Calculated properties

We ran PET-MAD-S 1.6 (machine-learned potential) on YInSc8Ga2N12 in #12 and found that its E_f is -1.62 eV per atom.
When Ga5N2P2As in R3m is calculated with PET-OMAD-S (machine-learned potential), the E_f is -0.20 eV per atom.